Calculated properties

r²SCAN gives RbCuSe (P6_3/mmc) an effective mass of electrons of 0.12 m0. HSE06 gives Li2AlRhO4 (P2/m) an effective mass of electrons of 1.03 m0. r²SCAN gives MgZnIn2F6 (Fm-3m) an effective mass of electrons of 0.43 m0. WC predicts that ZnHfN2 (I-42d) has an effective mass of electrons of 0.58 m0. optB88-vdW predicts that SrMg2S3 (P-3m1) has an effective mass of electrons of 0.47 m0. PBEsol gives Cs2ScAlTe4 (C2) (remark: doubtful) an effective mass of electrons of 1.10 m0. PBEsol gives NaLiTe (F-43m) an effective mass of electrons of 0.23 m0. HISS+SOC predicts that MgTlInZnF6 (F-43m) has an effective mass of electrons of 0.45 m0. AK13 gives Mg5SSe4 (Immm) (remark: doubtful) an effective mass of electrons of 0.37 m0. r²SCAN gives In2GaAl2As5 (R3m) an effective mass of electrons of 0.06 m0. optB88-vdW predicts that Ag2ThBr6 (P-31m) has an effective mass of electrons of 0.36 m0. MS1 gives CsRbLi2Cl4 (Amm2) an effective mass of electrons of 0.48 m0.